Within PBEsol (partly with r²SCAN force constants) + T-matrix and Boltzmann transport, Hf on C's site in 3C-SiC [F-43m] (charge +2, Hf relaxed off the site, like an interstitial beside a vacancy, no free-carrier scattering) (remark: the same calculation in r2SCAN missed its lab check on dopants that give free carriers; the defect's scattering is probably a little low; may not be converged in the phonon mesh; rough, as it's largely extrapolated to long waves; from a small supercell, whose images affect the defect strongly) is found to have a lattice thermal conductivity at 300 K (1e21 defects/cm³) of 30.9 W/(m K).